Computed values

Within r2SCAN+rVV10, one triplet O2 molecule in Ga<sub>2</sub>O<sub>3</sub> with an amorphous structure (energetically preferred site in one glass model, centered 2.08 Å from the nearest atom of the unperturbed network, closest approach O–O at 2.57 Å) (remark: not checked against measurements; a learned potential made the glass; the search can miss sites where the gas takes an electron or reacts) is found to have an incorporation energy E<sub>inc</sub> (free-gas reference, negative means bound) of 0.57 eV and a solution-energy zero-point correction ΔE<sub>ZPE</sub> of 0.05 eV.